formula  space group  case  method  remark  N(E) within ~0.4 eV of EF [states/eV per atom]
Ta2RhAl3  No. 194  Nb-for-Ta substitution, 1/12 substitution  PBEsol  -  0.594
Ta2Mo2SSe6I  Pm  close pair  rVV10  doubtful: the average over energy may be far from the value at the Fermi level itself, and can even change the other way  0.401